Simulation summary

According to r²SCAN, ordered Sn0.25Si0.75O2 (P3221, No. 154) has a phonon mean free path at 50% cumulative lattice thermal conductivity at room temperature (BTE, r2SCAN) of 24.8 nm, an isotopically pure average lattice thermal conductivity at room temperature (r2SCAN, BTE) of 1.90 W m⁻¹ K⁻¹ and a τ_4ph⁻¹/τ_tot⁻¹ for heat-carrying modes (r2SCAN-BTE, T = 300 K) of 35.0 %. At the HSE06 level, HgAsF4 (P-1, No. 2) shows a calculated smallest direct band-gap energy E_g,dir of 4.80 eV and a calculated band gap with SOC of 4.74 eV. According to r²SCAN, Sr2FeAl3O8 (P21, No. 4) has a formation enthalpy of -3.0 eV per atom. According to r²SCAN, the (001) La4Bi2O surface (I4/mmm, No. 139) has a WF of 2.1 eV. According to HSE06, CdZn2Te3 (Imm2, No. 44) has a calculated E_gap of 2.0 eV. At the derived from AMSET without the carriers' screening of phonons (r2SCAN's bands fitted to HSE06's, with spin-orbit coupling), and from the phonons' Boltzmann equation (r2SCAN+rVV10) level, ZnIn2GeN4 (I-42m, No. 121) shows a peak p-type ZT at 600 K with the lattice thermal conductivity scaled from 300 K of 0.060. According to r²SCAN, Li2CuSb (F-43m) has a highest principal lattice thermal conductivity (LTC) at room temperature from an r2SCAN phonon BTE calculation of 3.88 W m⁻¹ K⁻¹. According to r²SCAN, Mg2ZnTe3 (Cc) has a highest principal lattice thermal conductivity (LTC) at room temperature from an r2SCAN phonon BTE calculation of 11.47 W m⁻¹ K⁻¹. According to r²SCAN, RuTaO4 (C2/m) has an incompressibility of 226 GPa. According to r²SCAN, C15 GdAl2 has a formation enthalpy of -0.6 eV per atom. At the r²SCAN level, Sr2CaGe2N2 (P21/m, No. 11) shows a room-temperature resistivity of 32 μΩ-cm. At the r2SCAN+rVV10 level, Rb2Se5 (P212121, No. 19) shows a magnetization M of 0.0 μB per atom. According to r²SCAN, ScTl (P4/mmm, No. 123) has a formation enthalpy of -0.4 eV per atom. According to r²SCAN, Pd3Zn5 (P4/mmm) has a magnetization M of 0.0 μB per atom. According to r²SCAN, the (11-20) BaGaGe surface (P63/mmc, No. 194) has a specific surface energy of 0.7 J/m2. At the r²SCAN level, CaPd4Ge2 (P42/mnm) shows an incompressibility of 129 GPa.